First-principles data

With DFT-r2SCAN, we obtain for a 2D sheet of Hg6TeS3Se2 (both in-plane lattice constants changed by +2.4%) an average electron effective mass of 0.23 mₑ.

With DFT-PBEsol, we obtain for Ta3Mo4 (R3m) an atomic volume of 16.2 Å^3/atom.